Simulation summary

crystal & space group & functional & bulk modulus [GPa] & shear modulus [GPa] & Young's modulus [GPa] \\
\hline
AlMn$_{3}$NaO$_{8}$ & No. 166 & r2SCAN meta-GGA & 135 & 93 & 227 \\
O$_{2}$TiV & No. 194 & r2SCAN meta-GGA & 220 & 137 & 341 \\